Within HSE06 on r2SCAN geometries, ZnSe (F-43m) at 6.25% Cu occupancy of the Zn site (1.4×10²¹ Cu atoms per cm³) (without spin-orbit coupling, periodic arrangement of neutral dopant atoms, undoped bulk r2SCAN cell dimensions) (remark: not checked against measurements) is found to have a mean energy of the second-lowest minority-spin Cu d level in the valence band (above the valence band edge) of -0.190 eV, a bottom of the second-lowest minority-spin Cu d level in the valence band (above the valence band edge) of -0.220 eV, a top of the second-lowest minority-spin Cu d level in the valence band (above the valence band edge) of -0.130 eV, a filling of the second-lowest minority-spin Cu d level in the valence band of 56 % and a share on Cu of the second-lowest minority-spin Cu d level in the valence band of 31 %.